crystal & symmetry & method & result \\
\hline
Y8P3NS3 & R-3m & DFT (r2SCAN) & electrons per atom (filled shells, S 3p) 4.7; band centre from the Fermi level (filled shells, S 3p) -5.15 eV \\
Ca₂Ag₃Sn₂ intermetallic & C2/m & DFT (r2SCAN) & resistivity times mean free path along worst axis 50.5 ×10⁻¹⁶ Ω m² \\